| Compound | Symmetry | Case | Functional | Remark | Effective mass of electrons [m₀] |
|---|---|---|---|---|---|
| BaSrTiZrO6 | Pmmm | - | PBEsol | - | 0.59 |
| monoclinic ordered Sn$_{0.25}$Ge$_{0.75}$Se | Cc | - | r2SCAN+rVV10 | - | 0.22 |
| hexagonal GaInO$_3$ | - | - | PBE | - | 0.17 |
| 2H-AgInO$_2$ | P6$_3$/mmc | ε$_{biax}$ = -1% in the (0001) plane | PBE | doubtful: the gap is so narrow that the bands may be inverted | 0.28 |
| orthorhombic ordered Cd$_{0.75}$Hg$_{0.25}$S$_{0.5}$Se$_{0.5}$ | Pmm2 | - | PBE+D3(BJ) | - | 0.05 |
| monoclinic Al$_4$Ga$_3$N$_8$Y | Cm | - | r2SCAN | - | 0.26 |
| Sc$_2$SeTe$_2$ | - | 2D sheet | PBEsol | - | 0.50 |
| CuCrO2 | C2/m | -1% biaxial strain in the (001) plane | mBJ | doubtful | 1.77 |
| tetragonal BiLiO$_2$ | P4mm | - | vdW-DF2 | - | 0.51 |
| ScAl2B3N6 | Amm2 | - | PBE+D3(BJ) | doubtful | 0.64 |
| monoclinic Cd$_3$PbSe$_4$ | Cm | - | PBE+D3(BJ) | doubtful: the k-points may have missed a band edge, or a crossing of bands | 0.33 |
| orthorhombic HfO$_5$W | Pmn2$_1$ | - | PBEsol | - | 0.67 |